Simulation summary

[rev-vdW-DF2] subsurface interstitial H under the stepped Ir(211) surface, 1.4 H atoms/nm², most stable site 2.15 to 4.3 Å deep: vibrational frequency of H in the fixed host (lowest of three modes) = 333 cm⁻¹, vibrational frequency of H in the fixed host (middle of three modes) = 357 cm⁻¹, vibrational frequency of H in the fixed host (highest of three modes) = 396 cm⁻¹